Calculated properties

Y4ZnC2Bi (P-6m2) / PBEsol / density of states N(E) averaged over approximately E_F ± 0.2 eV 0.747 states/eV per atom / Hill-averaged shear modulus G_H 30.06 GPa / VRH Young's modulus 79.72 GPa / C11 135.5 GPa / C12 50.31 GPa / C13 56.95 GPa
LuCl2Br (C2/m) / r2SCAN+D3(BJ) / hole effective mass (harmonic mean over directions) 1.043 m_e / Hill-averaged shear modulus G_H 7.17 GPa / VRH Young's modulus 18.65 GPa / isotropic Poisson ratio (VRH) 0.300
sodium gallium sulfide (NaGa5S9) (P1, No. 1), widely separated impurity pair / LDA (remark: doubtful: it includes the strain energy of another functional's geometry) / pair binding energy (negative = bound) 0.920 eV
intermetallic Fe9Co2Pt (P4/mmm, No. 123) / HSE03 / density of states N(E) averaged over approximately E_F ± 0.4 eV 0.332 states/eV per atom / electron spin polarization in an energy window around E_F -38.90 % / highest spin moment of any atom 3.172 μ_B
Sc4CNSe2 (P2/m, No. 10), vanadium atom occupying a Sc lattice site (next to 2 C and 1 N), substituted fraction x = 1/16 / PET-OMat-S (machine-learned potential) / substitution energy E_sub 1.91 eV
cesium tin zinc telluride (Cs2SnZn2Te4) (C2/m, No. 12), (010) surface plane, t_film = 4.5 Å / vdW-DF3-opt1 (remark: doubtful: it includes the strain energy of another functional's geometry) / γ_surf 0.30 J/m²
intermetallic Au2Zn3 (100) surface (Fdd2, No. 43), t_film = 6.9 Å / AM05 / WF 4.57 eV
silver tin antimonide (AgSn2Sb3) (Cc, No. 9), neutral vacancy on the Sb sublattice (site 3 of 3), relative to the pure elements, supercell of 36 atoms / MACE-MPA-0 (machine-learned potential) / energy of formation 0.32 eV